Computed values

Mg/W co-substituted AlN in the layered hexagonal phase, kept flat, with cation-site fractions of 6.25% and 2.08%, respectively, stress-free, Al₄₄Mg₃WN₄₈ SQS supercell, one configuration by DFT-PBEsol (remark: not checked against measurements) => energy relative to the wurtzite phase 139.4 meV per formula unit
baddeleyite-type hafnia, Sr_{Hf}–Ti_{Hf}, charge -1, spin 1/2, about C1 symmetry, nucleus: O with 1 O at 2.12 Å and 3 Hf at 2.13 to 2.20 Å, with the most spin by hybrid DFT (HSE06) (remark: this charge is never the stable one) => principal ¹⁷O hyperfine value (smallest in size) 22.9 MHz, principal ¹⁷O hyperfine value (middle in size) 24.0 MHz, principal ¹⁷O hyperfine value (largest in size) -264 MHz, core-polarization part of the isotropic ¹⁷O hyperfine coupling 82.2 MHz
V_Si near the SiO₂/4H-SiC(11̄00) interface, depth 0.2 Å on the 4H-SiC side of interface 2, 3C+1O coordination by TASK (remark: one site in one model; shallow levels aren't counted; the defect moves or rebonds away from this site; a broken-symmetry spin state) => stable charge with the Fermi level at the VBM of 4H-SiC 2 e, stable charge with the Fermi level at the CBM of 4H-SiC -3 e
wurtzite gallium(III) nitride, Cd_{Ga}–Gaᵢ, q = 0 by DFT (r2SCAN) => Bader charge of Ga (one atom 1.4 Å from the defect's centre) 0.81 e, Bader charge of N (mean over 2 atoms 1.7 Å from the defect's centre) -1.61 e, Bader charge of N (one atom 2.7 Å from the defect's centre) -1.65 e, Bader charge of Ga (mean over 2 atoms 2.7 Å from the defect's centre) 1.58 e, Bader charge of Ga (mean over 2 atoms 2.8 Å from the defect's centre) 1.60 e, Bader charge of N (one atom 2.9 Å from the defect's centre) -1.60 e
anatase TiO2 (I41/amd), N on O's site, net spin 2 μB at charge +3 and 1 μB at charge +2, in a metastable form at charge +2 by DD-r²SCAN (remark: one charge is never the lowest (negative U); one vibration describes it poorly; such barriers missed their lab check, and real ones can be far lower) => Marcus capture barrier (electron capture at charge +3) 0.01 eV
silicon dioxide (SiO₂) (P3₁21), cleavage on the (10-10) plane, α-quartz-type, non-planar cleavage with the two halves interpenetrating by 1.15 Å, each oxygen-terminated by DFT (r2SCAN) (remark: not checked against measurements; the slab may have begun to change phase, so it may depend on the thickness; may depend on the slab's thickness) => relaxed work of separation (both faces together, in the 1×1 cell) 3.26 J/m²
amorphous Ga-Zn mixed oxide with a molar Ga-to-Zn ratio of 1:2, O atom (bonded to 1 Ga and 2 Zn; 3.05 Å from the defect) at an O vacancy holding one H (charge -1; as H on metal; the missing O was bonded to 1 Ga and 2 Zn; nearest metals Zn at 1.4 Å, Ga at 1.6 Å, Zn at 2.3 Å, Zn at 3.2 Å and Zn at 3.3 Å) by DFT (r2SCAN) (remark: such values missed their lab check; a learned potential made the glass; metals trap two of the electrons, and in HSE06 such forms are almost never as stable as charge +1) => quadrupole coupling C_Q of ¹⁷O 4.82 MHz, field-gradient asymmetry η 0.80
low-density a-InGaZnO₄ (ρ = 5.53 g/cm³), Zn atom (bonded to 4 O; 3.32 Å from the defect) at an O vacancy with one H 2.7 Å away (charge -1; as H on metal; the missing O was bonded to 1 Ga and 2 Zn; the metals nearest to the vacant site are Ga at 1.4 Å, Zn at 1.8 Å, Ga at 2.9 Å, Zn at 3.4 Å and Ga at 3.7 Å) by DFT (r2SCAN) (remark: such values missed their lab check; a learned potential made the glass; metals trap two of the electrons, and in HSE06 such forms are almost never as stable as charge +1; the sign means little, as η is near 1) => quadrupole coupling C_Q of ⁶⁷Zn 15.2 MHz, field-gradient asymmetry η 0.94
amorphous Ga-Zn mixed oxide with a molar Ga-to-Zn ratio of 1:1, Ga atom (bonded to 4 O at 1.81 to 1.99 Å), melt-quench model no. 4, without defects by HSE06 on r²SCAN geometries (remark: such values missed their lab check; a learned potential made the glass) => quadrupole coupling C_Q of ⁷¹Ga 30.5 MHz
Al(N(CH₃)₂)2 on the Al termination of Ni₂Al₃(101̄1) by RPBE//rev-vdW-DF2 (remark: the same calculation in rev-vdW-DF2 missed its lab check) => formation energy (against Al(s), CH4(g), NH3(g) and H2(g)) 3.38 eV
clean (0001) surface of ruthenium, band of the antisymmetric C-H stretch of CH3 bonded to two Ru (one mode per cell) at the reacting site after the step AlMe3 → AlMe2* + Me*, 1.0 nm² surface cell by rev-vdW-DF2 (remark: the product may have lower forms) => mean length of the stretching bonds 1.106 Å
the aqueous cleavage of the B-O bond of B(OH)2-OSi(OH)3 (a cluster model of borosilicate glass) by water, 6 further explicit waters, in pure water, associative path by LC-ωPBE-D3(BJ)/SMD//B3LYP-D4 (remark: this method missed its lab check; in ωB97M-V/SMD it lies below a neighboring minimum, so is no barrier from that side) => Gibbs energy of the second transition state relative to the separated reactants (H transfer, 25 °C) 20.5 kJ/mol, Gibbs energy of the fourth transition state relative to the separated reactants (B-O breaks, 25 °C) 39.2 kJ/mol
A-type lanthana, Si_{La}, net magnetization 0 μB (q = +1), 1 μB (q = 0) by DD-r²SCAN (remark: one charge is never the lowest (negative U); depends on the cell's size; such values missed their lab check) => relaxation energy (charge +1, from the geometry of charge 0) 1.11 eV, Huang Rhys factor (charge +1, from the geometry of charge 0) 36, effective phonon energy (charge +1, along the +1/0 configuration coordinate) 26 meV, effective phonon energy (charge 0, along the +1/0 configuration coordinate) 26 meV
F-covered Au(100) at a coverage of 8.9 F atoms/nm², starting from the clean surface, reaction F(g) → F(surface), 1.34 nm² supercell by r²SCAN+rVV10 (remark: this method missed its lab check; a rebuilt layer, which a real surface needn't reach) => mean reaction energy (from zero up to this coverage) -2.85 eV
amorphous SiBCN with 8% H (modelled as Si28B24N54C8H10), reaction Si-C + CH3OH → Si-OCH3 + H-C of one molecule with one Si-C bond, at one 1.9 Å bond picked as typical, with the attacked Si bonded to 3 N and 1 C, and the leaving C to 2 B and 2 Si at angles of 99°, 107° and 119° to the bond by transition-state theory on r²SCAN+rVV10 (remark: not checked against measurements; the glass is a bond-switching model; other bonds change too; this glass's gap and easiest reactions may be those of defects; the highest of 2 saddles; includes the molecule's move from another atom, where it may react more easily; no tunnelling or back reaction) => log10 of the rate constant in s⁻¹ (once the molecule is beside the bond, 400 °C) -41.6, log10 of the rate constant in s⁻¹ (once the molecule is beside the bond, 900 °C) -18.7
the reaction TiCpCl3* → TiCl3* + (Cp)* on Si-terminated C54-TiSi2(111) precovered with 3.7 N(CH3)2 per nm², 1.36 nm² cell by r²SCAN+rVV10//rev-vdW-DF2 (remark: the same calculation in rev-vdW-DF2 missed its lab check on clean surfaces' barriers; the surface itself rearranges; the layer rearranges into a higher form than its reference, and a lower one may exist; a lower path may have been missed; only an estimate, as no saddle converged) => activation barrier from the adsorbed reactant 3.57 eV, energy of the transition state relative to the gas-phase reactant 2.87 eV
molybdenum phosphide (MoP) (P6̄m2), cleavage on the (10-10) plane, structure type: WC, bulk layer spacing at the cut: 1.87 Å, terminations of the two faces: P/Mo by DFT (r2SCAN) (remark: r2SCAN probably overstates the clean faces' magnetism) => rigid separation energy (at a rigid opening of 0.15 Å) 0.180 J/m², rigid separation energy (at a rigid opening of 0.3 Å) 0.609 J/m², rigid separation energy (at a rigid opening of 0.45 Å) 1.160 J/m², rigid separation energy (at a rigid opening of 0.54 Å) 1.511 J/m², rigid separation energy (at a rigid opening of 0.6 Å) 1.745 J/m², rigid separation energy (at a rigid opening of 0.8 Å) 2.496 J/m²
orthorhombic antimony sulfide, Si_{S}, 4c site, 3-fold coordinated by antimony, average site–Sb distance 2.75 Å by r²SCAN+rVV10 with HSE06 band edges => transition level above valence band (+4/0) 1.18 eV, transition level below conduction band (+4/0) 0.65 eV, transition level above valence band (0/-2) 1.28 eV, transition level below conduction band (0/-2) 0.55 eV
(11̄02) surface of α-Al₂O₃ with 8.2 HBr per nm² adsorbed on the clean surface, reaction HBr(g) → HBr(surface, split or whole), 1.22 nm² supercell by rev-vdW-DF2//r²SCAN+rVV10 (remark: not checked against measurements; a rebuilt layer, which a real surface needn't reach) => mean reaction energy (from zero up to this coverage) -1.28 eV, mean reaction energy (from 6.6 per nm² up to this coverage) -0.22 eV
a-In–Ga–Zn–O with cation ratio In:Ga:Zn = 2:1:1, O atom (bonded to 2 Ga; to 1 In and 2 Ga without the defect; 2.58 Å from the defect) at an O vacancy with one H 3.7 Å away (charge -1; as H on metal; the missing O was bonded to 1 In, 1 Ga and 1 Zn; the metals nearest to the vacant site are In at 2.2 Å, In at 2.6 Å, Ga at 3.3 Å, Zn at 3.6 Å and Ga at 3.8 Å) by DFT (r2SCAN) (remark: not checked against measurements; a learned potential made the glass; it may ionize in a larger cell; metals trap two of the electrons, and in HSE06 such forms are almost never as stable as charge +1; includes a lasting rearrangement of the glass; without the cell's charged background, about 0.2 eV higher per unit of positive charge; with the core hole its sign may differ) => initial-state O 1s binding-energy shift (relative to its element's mean in the defect-free film) -0.90 eV, initial-state O 1s binding-energy shift (relative to the same atom without the defect) -0.77 eV
iridium monosilicide (IrSi) (Pnma), Pdᵢ by optB86b-vdW on r²SCAN geometries (remark: not checked against measurements; it pushes an atom of Ir off its site) => solution energy (against bulk Pd) 1.60 eV
IrO2 (P42/mnm), Mg on Ir's site, rich limits set by the pure elements or spontaneous vacancies, ignoring other compounds by RPBE on r²SCAN geometries (remark: not checked against measurements) => solution energy (Ir-rich, Mg from bulk Mg) -4.15 eV, solution energy (O-rich, Mg from bulk Mg) -5.98 eV
a 4-layer stack of BN in Ab Ca Bc Cb stacking, sites lettered from the bottom, anions in capitals by optB86b-vdW (remark: not checked against measurements; this method probably binds layers somewhat too strongly) => interlayer binding energy (per interface) 25.28 meV/Å²
amorphous In-Zn mixed oxide with a molar In-to-Zn ratio of 1:2, Zn atom (bonded to 4 O; 3.08 Å from the defect) at an O vacancy (charge +2; the missing O was bonded to 4 Zn; nearest metals Zn at 2.0 Å, Zn at 2.4 Å, Zn at 2.8 Å, Zn at 2.8 Å and Zn at 3.1 Å) by HSE06 on r²SCAN geometries (remark: such values missed their lab check; a learned potential made the glass; includes a lasting rearrangement of the glass) => quadrupole coupling C_Q of ⁶⁷Zn 15.5 MHz
amorphous In-Ga oxide (In:Ga = 3:1), O atom (bonded to 3 In and 1 Ga; 3.64 Å from the defect) at interstitial H (charge -1; as H on metal; nearest metals In at 2.0 Å, In at 2.1 Å, In at 2.1 Å, In at 2.4 Å and In at 4.0 Å) by DFT (r2SCAN) (remark: such values missed their lab check; a learned potential made the glass; usually not the lowest form at this charge) => quadrupole coupling C_Q of ¹⁷O -2.03 MHz, field-gradient asymmetry η 0.69
monoclinic ZrO2 (P21/c), La on Zr's site next to Ta on Zr's site, charge +1, spin 1/2, about C1 symmetry, nucleus: Zr with 7 O at 2.01 to 2.71 Å, 2.71 Å from the atom with the most spin by hybrid DFT (HSE06) (remark: hardly checked against measurements for such a metal; a lower, rearranged state exists; the isotropic part is numerically unsure by about 3 MHz; the isotropic part lacks core polarization) => isotropic ⁹¹Zr hyperfine coupling a 9.15 MHz
NbN (Fm-3m), under a constant hydrostatic tension of 2 GPa, in tension along [111], other stresses relaxed, stress and strain counted from the hydrostatic state by DFT (r2SCAN) (remark: in r2SCAN the structure is unstable, or nearly so, even before it's strained) => distance between the Nb-N neighbours that the load stretches most (at 27.5% tensile strain) 2.332 Å, distance between the Nb-N neighbours that the load stretches most (at 30% tensile strain) 2.350 Å, distance between the Nb-N neighbours that the load stretches most (at 32.5% tensile strain) 2.369 Å, distance between the Nb-N neighbours that the load stretches most (at 35% tensile strain) 2.390 Å, distance between the Nb-N neighbours that the load stretches most (at 37.5% tensile strain) 2.412 Å, distance between the Nb-N neighbours that the load stretches most (at 40% tensile strain) 2.434 Å
Zn on Ti's site in amorphous TiN, mean over sites by DFT (r2SCAN) (remark: not checked against measurements; a learned potential made the glass; only 2 sites gave a value; sites were chosen for an easy hop of the host's atom) => binding energy to a neighbouring Ti vacancy (positive if they attract) -0.17 eV
a free-standing (110) film of 6 cation layers cut from rutile (P42/mnm) GeO2, 2×1 cell, bare, doped with 2 Al for Ge and 1 O vacancy per 36 Å² cell, dopants in the second cation layer by PBEsol on r²SCAN+rVV10 geometries (remark: not checked against measurements) => solution energy (taking up corundum and giving off rutile GeO2) 0.528 eV per Al, change on doping in the vacuum-level step (face near the dopants minus far face) -2.01 eV
bare NiAl(110), ordered monolayer of the phosphonic acid C11H25O4P (R-PO(OH)2 → RPO3H* + ½ H2, R = 11-hydroxyundecyl), 4.33 molecules per nm², 1 per cell by optB88-vdW on rev-vdW-DF2 geometries (remark: not checked against measurements) => reaction energy per molecule (from the uncoated surface and the gas, negative if favourable) -3.86 eV
the reaction Co(CH2CHCH2)* + H* → Co* + CH3CHCH2* on Co/Si-terminated CoSi2(110) by harmonic transition-state theory on rev-vdW-DF2 (remark: this method missed its lab check on barriers; the saddle is only one stage's, and another may be higher; DFT didn't follow the whole path) => log10 of the forward rate constant in s⁻¹ (200 °C, per site at unit coverages) 7.2, log10 of the forward rate constant in s⁻¹ (300 °C, per site at unit coverages) 8.3, log10 of the forward rate constant in s⁻¹ (400 °C, per site at unit coverages) 9.0, log10 of the backward rate constant in s⁻¹ (300 °C, per site at unit coverages) 1.8
the aqueous cleavage of the Ge-Si bond of Ge(SiH3)2(OH)-SiH3 (a cluster model of SiGe) by HF2⁻ with NH4⁺, 3 further explicit waters, etchant at 1 mol/L, its parts already together, an alternative to the lowest path found, direct path with no adduct by LC-ωPBE-D3(BJ)/SMD//B3LYP-D4 (remark: this method missed its lab check; ωB97M-V's barriers for Ge and SiGe are far above those from measured etch rates) => Gibbs energy barrier at 25 °C (largest rise from the reactants or any minimum reached first) 167.4 kJ/mol